amorphous MoO3 with 4.1 OH per nm² (a model of molybdenum's native oxide), butylphosphonic acid adsorbed, 1.46 nm² cell, gas at 10 Pa by transition-state theory on ωB97M-V//r2SCAN+rVV10 (remark: not checked against measurements; one patch of a glass that a learned potential made) => common logarithm of the fraction of sites occupied by the intact molecule at equilibrium at 250 °C, disregarding reactions -0.9
non-crystalline SiO2 with 4.1 surface OH groups per square nanometer, (cyclopentadienyl)tris(dimethylamido)hafnium adsorbed on a full inhibitor layer of bis(dimethylamino)dimethylsilane (bound by SiMe2(NMe2)2 + H* → SiC4H12N* + C2H7N; 2.1 per nm²), less one molecule per cell,, 1.45 nm² supercell, gas pressure 10 Pa by transition-state theory on optB88-vdW//r2SCAN+rVV10 (remark: not checked against measurements; one patch of a glass that a learned potential made; the reference layer relaxed to a lower form; the slab has a lower form; with estimated vibrations) => common logarithm of the fraction of sites occupied by the intact molecule at equilibrium at 250 °C, disregarding reactions -4.8
a-Si3N4 slab terminated by NH2 (4.3 nm⁻²) and NH (4.3 nm⁻²), WCl5 adsorbed on a full inhibitor layer of acetic acid (bound by AcOH + NH2* → C2H3O2* + NH3; 4.3 per nm²), 1.16 nm² supercell, gas pressure 10 Pa by transition-state theory on rev-vdW-DF2//r2SCAN+rVV10 (remark: not checked against measurements; one patch of a glass that a learned potential made; the slab has a lower form; with estimated vibrations) => common logarithm of the fraction of sites occupied by the intact molecule at equilibrium at 400 °C, disregarding reactions -7.4
non-crystalline HfO2 with 6.7 surface OH groups per square nanometer, bis(ethylcyclopentadienyl)ruthenium adsorbed on a full inhibitor layer of butanethiol (bound by BuSH + OH* → C4H9S* + H2O; 3.3 per nm²), less one molecule per cell,, 1.19 nm² supercell, gas pressure 10 Pa by transition-state theory on r2SCAN+rVV10 (remark: not checked against measurements; one patch of a glass that a learned potential made; with estimated vibrations) => common logarithm of the fraction of sites occupied by the intact molecule at equilibrium at 250 °C, disregarding reactions -5.1
Ru(0001) (clean surface), (1,3-cyclohexadiene)(p-cymene)ruthenium adsorbed on a full inhibitor layer of bis(dimethylamino)dimethylsilane (bound by SiMe2(NMe2)2 → SiC6H17N2* + ½ H2; 1.9 per nm²), less one molecule per cell,, 1.57 nm² supercell, gas pressure 10 Pa by transition-state theory on optB88-vdW//r2SCAN+rVV10 (remark: not checked against measurements; it binds more strongly between the inhibitors; rates may be too high at low temperature; with estimated vibrations) => common logarithm of the fraction of sites occupied by the intact molecule at equilibrium at 250 °C, disregarding reactions -0.7
TiN(111), with a full layer of O in the places of the next N, and H on one O in three, acetylacetone (enol) adsorbed, 0.93 nm² cell, gas at 10 Pa by transition-state theory on optB88-vdW//r2SCAN+rVV10 (remark: not checked against measurements) => common logarithm of the fraction of sites occupied by the intact molecule at equilibrium at 250 °C, disregarding reactions -3.6
non-crystalline Ta2O5 with 4.7 surface OH groups per square nanometer, MoO2Cl2 adsorbed on a full inhibitor layer of acetic acid (bound by AcOH + OH* → C2H3O2* + H2O; 3.9 per nm²), less one molecule per cell,, 1.27 nm² supercell, gas pressure 10 Pa by transition-state theory on rev-vdW-DF2//r2SCAN+rVV10 (remark: not checked against measurements; one patch of a glass that a learned potential made; the slab has a lower form; with estimated vibrations) => common logarithm of the fraction of sites occupied by the intact molecule at equilibrium at 400 °C, disregarding reactions -3.9
amorphous Al2O3 with 7.2 OH per nm², carrying the product of MoF6 → MoF5* + F* (with one of the surface's O pulled off it and onto the Mo in the product's settled form, so that the unit has no bond to the surface), H2 adsorbed, 1.11 nm² supercell, gas pressure 10 Pa by transition-state theory on HSE06-D3(BJ)//r2SCAN+rVV10 (remark: not checked against measurements; one patch of a glass that a learned potential made; the precursor's own reaction is doubtful; the slab has a lower form) => common logarithm of the fraction of sites occupied by the intact molecule at equilibrium at 250 °C, disregarding reactions -8.1
amorphous WO3 with 4.1 × 10¹⁴ OH/cm² (model of W native oxide), tetrakis(dimethylamido)hafnium adsorbed on a full inhibitor layer of bis(dimethylamino)dimethylsilane (bound by SiMe2(NMe2)2 + 2 H* → SiC4H13N* + C2H7N; 2.0 per nm²), 1.46 nm² supercell, gas pressure 10 Pa by transition-state theory on optB88-vdW//r2SCAN+rVV10 (remark: not checked against measurements; one patch of a glass that a learned potential made; other bonds change too; with estimated vibrations) => common logarithm of the fraction of sites occupied by the intact molecule at equilibrium at 250 °C, disregarding reactions -6.5
bare W(110), (cyclopentadienyl)tris(dimethylamido)hafnium adsorbed on a full inhibitor layer of benzotriazole (bound by benzotriazole → C6H5N3*; 2.0 per nm²), less one molecule per cell,, 1.48 nm² cell, gas at 10 Pa by transition-state theory on optB88-vdW//r2SCAN+rVV10 (remark: not checked against measurements; with estimated vibrations) => common logarithm of the fraction of sites occupied by the intact molecule at equilibrium at 250 °C, disregarding reactions -0.3
Cu(111) (clean surface), (cyclopentadienyl)tris(dimethylamido)hafnium adsorbed on a full inhibitor layer of methanesulfonic acid (bound by MeSO3H → CH3SO3* + ½ H2; 5.4 per nm²), less one molecule per cell,, 1.48 nm² supercell, gas pressure 10 Pa by transition-state theory on r2SCAN+rVV10 (remark: not checked against measurements; the reference layer relaxed to a lower form; with estimated vibrations) => common logarithm of the fraction of sites occupied by the intact molecule at equilibrium at 250 °C, disregarding reactions -7.8
non-crystalline TiO2 with 4.1 surface OH groups per square nanometer, bis(ethylcyclopentadienyl)ruthenium adsorbed on a full inhibitor layer of acetic acid (bound by AcOH + OH* → C2H3O2* + H2O; 4.1 per nm²), less one molecule per cell,, 1.46 nm² supercell, gas pressure 10 Pa by transition-state theory on optB88-vdW//r2SCAN+rVV10 (remark: not checked against measurements; one patch of a glass that a learned potential made; with estimated vibrations) => common logarithm of the fraction of sites occupied by the intact molecule at equilibrium at 250 °C, disregarding reactions -1.8
hydroxylated m-ZrO2(-111) with 4.5 × 10¹⁴ bridging OH/cm², tricarbonyl(trimethylenemethane)ruthenium adsorbed on a full inhibitor layer of butylphosphonic acid (bound by BuPO3H2 + OH* → PC4H10O3* + H2O; 4.5 per nm²), 1.33 nm² supercell, gas pressure 10 Pa by transition-state theory on ωB97M-V//r2SCAN+rVV10 (remark: not checked against measurements; the reference layer relaxed to a lower form; with estimated vibrations) => common logarithm of the fraction of sites occupied by the intact molecule at equilibrium at 250 °C, disregarding reactions -7.8